Simulation summary

We ran RPA, on RPBE's structures on the ScCo₂Si₂ (001) surface (No. 139) (sites: 1) and found that its RPA adsorption energy of Cl is -2.01 eV, its RPA adsorption energy of OH is -1.21 eV and its atomic chlorine adsorption energy minus OH adsorption energy within the random-phase approximation (RPA) is -0.80 eV.

We ran RPA, on RPBE's structures on the (110) surface of SrAg2Au4 (I4/mmm) (sites: 1) and found that its RPA adsorption energy of Cl is -1.31 eV.

When the (001) surface of Nb3Te2 (I4/mmm) (sites: 1) is calculated with RPA, on RPBE's structures, the RPA adsorption energy of Cl is 0.34 eV.

We ran RPA, on RPBE's structures on the Er₂RhAl₄Ge₂ (001) surface (No. 139) (sites: 1) and found that its RPA adsorption energy of Cl is -2.36 eV, its RPA adsorption energy of OH is -1.77 eV and its atomic chlorine adsorption energy minus OH adsorption energy within the random-phase approximation (RPA) is -0.59 eV.

When the ThCr2Si2-type SrCo₂Si₂ (001) surface (sites: 1) is calculated with RPA, on RPBE's structures, the RPA adsorption energy of Cl is -2.36 eV.

When the LiNi₂S₂ (0001) surface (No. 164) (sites: 1) is calculated with RPA, on RPBE's structures, the RPA adsorption energy of Cl is -1.61 eV.

We ran RPA, on RPBE's structures on the B11 TiCu (001) surface (sites: 1) and found that its RPA adsorption energy of Cl is -1.72 eV.